First-principles data

formula & space group & system & functional & remark & result \\
\hline
diamond cubic Si & Fd-3m & Cu on Si's site, charge 0, spin 1/2, about Cs symmetry, nucleus: Si with 3 Si at 2.32 to 2.39 Å and 1 Cu at 2.33 Å, 3.67 Å from the atom with the most spin & PBEsol on HSE06 geometries & not the lowest state that a search found; not HSE06's ground state; a mean over unlike nuclei or directions; may be spin-contaminated; sensitive to the k-mesh & atomic spin population (Voronoi partitioning) 0.003 electrons \\
alpha-quartz SiO2 & P3221 & B on Si's site next to C on Si's site, charge 0, spin 1/2, about C1 symmetry, nucleus: B with 3 O at 1.36 to 1.37 Å, part of the defect, 3.97 Å from the atom with the most spin & DD-PBE0 on HSE06 geometries & - & ¹¹B Fermi contact term A_iso 0.00 MHz; A_dip(¹¹B) (A∥ = A_iso + 2A_dip) 0.37 MHz; ¹¹B quadrupolar coupling constant C_Q 3.52 MHz; atomic spin population (Voronoi partitioning) 0.000 electrons \\
bare monoclinic HfO2(-111) & - & one impact of a neutral 25 eV Ar atom, incident along the normal, aimed at a point 0.1 Å from the highest Hf atom, on a line that passes 1.69 Å from O at the top and 0.10 Å from Hf 0.9 Å below the top, slab at 0 K & r²SCAN molecular dynamics & one trajectory, not a mean & maximum depth reached by the incident Ar (zero at the highest slab atom, positive into the slab) -0.60 Å; minimum projectile–Hf distance along the trajectory 1.57 Å; minimum projectile–O distance along the trajectory 2.03 Å; largest kinetic energy acquired by a recoiling O atom of the target 1.48 eV; largest kinetic energy acquired by a recoiling Hf atom of the target 11.03 eV \\
reaction Rh(MeCp)* → Rh* + (MeCp)* on Rh(211) & - & - & harmonic transition-state theory on RPBE//rev-vdW-DF2 & - & log₁₀ of the forward rate constant k_f (s⁻¹) at 200 °C 6.0; log₁₀ of the forward rate constant k_f (s⁻¹) at 300 °C 7.2; log₁₀ of the forward rate constant k_f (s⁻¹) at 400 °C 7.9; log10 of the reverse reaction rate per site in s⁻¹ at unit coverages and 300 °C 8.1 \\